Calculated properties

Ba7Nb28O43 (space group P2/m) | r2SCAN meta-GGA | crystal density 6.93 g/cm^3 | energy above the lowest-energy combination of other phases 31 meV per atom | E_coh per atom 6.72 eV per atom | DOS at E_F 0.23 per eV per atom
BaMg2Cu9 (space group R-3m) | r2SCAN meta-GGA | crystal density 6.89 g/cm^3 | energy above the lowest-energy combination of other phases 44 meV per atom | E_coh per atom 3.40 eV per atom | DOS at E_F 0.37 per eV per atom
Sn3O4F4 (space group C2/c) | r2SCAN+rVV10 | crystal density 5.95 g/cm^3 | E_coh per atom 4.55 eV per atom
VP2O7 (space group P21/c) | r2SCAN+U | crystal density 2.55 g/cm^3 | energy above the lowest-energy combination of other phases 8 meV per atom